* InGa3Al2 [P4/mmm]: GGA-PBEsol B0 60 GPa
* Ca2InGa2Si3O12F [P21/m]: r²SCAN B0 119 GPa
* monoclinic vanadium dioxide fluoride [C2/m]: r2SCAN+U+rVV10 B0 37 GPa
* PtSnO4 [C2/m]: r²SCAN B0 99 GPa
* CuHg3O4 [P21/c]: r2SCAN+U B0 62 GPa
* In2GaAlSiTe4 [P1]: r²SCAN B0 33 GPa
* Zn2TeS [I-42d]: r²SCAN B0 62 GPa
* SrZn2As2 [P-3m1]: r²SCAN B0 62 GPa
* orthorhombic Sc18CO6N11 [Pmm2]: r²SCAN B0 203 GPa
* monoclinic Nb10C7 [C2/m]: r²SCAN B0 236 GPa
* monoclinic AlTiBO5 [P21/c]: r2SCAN+U B0 199 GPa
* triclinic Si3B4O12 [P1]: r2SCAN+rVV10 B0 24 GPa
* monoclinic Cs2Te2S [Cc]: r2SCAN+rVV10 B0 13 GPa
* monoclinic Pr2Co2Al [C2/c]: r²SCAN B0 66 GPa
* orthorhombic ScIrAl [Cmcm]: r²SCAN B0 145 GPa
* rhombohedral ScCr(BO3)2 [R-3]: r2SCAN+U B0 194 GPa
* monoclinic Te5S [C2]: r2SCAN+rVV10 B0 23 GPa
* triclinic YPSe4 [P-1]: r2SCAN+rVV10 B0 21 GPa
* tetragonal ZnAl2GeSb4 [I-42m]: r²SCAN B0 54 GPa
* trigonal SiBCP [P3m1]: r²SCAN B0 191 GPa
* ilmenite-type magnesium metagermanate: r²SCAN B0 188 GPa; vs measured: bulk modulus = 195 GPa (ilmenite, diamond-anvil powder XRD)
* kesterite CZGeS: r²SCAN B0 83 GPa
* monoclinic Cs2ZnSnTe4 [C2/c]: r2SCAN+rVV10 B0 19 GPa
* hexagonal Li3B2C6 [P6/mmm]: r²SCAN B0 170 GPa
* monoclinic Co3Mn5O16 [Cm]: r2SCAN+U B0 156 GPa
* cubic Cu3GeS4 [P-43m]: r2SCAN+rVV10 B0 91 GPa
* orthorhombic K2TeS2 [Cmc21]: r2SCAN+rVV10 B0 22 GPa
* hexagonal PdBe2 [P63/mmc]: r²SCAN B0 173 GPa
* cubic TiTa3 [Pm-3n]: r²SCAN B0 185 GPa
* K2V4O10(SeO3) [P1]: r²SCAN B0 22 GPa
* monoclinic Po2Te [C2/m]: r²SCAN B0 27 GPa
* rhombohedral CoNiSi4 [R-3m]: r²SCAN B0 188 GPa